Computed values

## dried amorphous SiO2, with strained, exposed Si and 1.4 free OH per nm², reaction O-H* + SiH3(NiPr2) → O-SiH3* + HNiPr2 (first ligand exchange), slab area 1.45 nm² per cell
RPBE//r2SCAN+rVV10 results
remark: r2SCAN+rVV10 missed its lab check on barriers; a more strongly bound state lies off this path; may bind too strongly, as part of the slab is held; one patch of a glass that a learned potential made; the gas binds more strongly elsewhere, from where a barrier would be higher
E(TS) − E(adsorbed reactants): 0.42 eV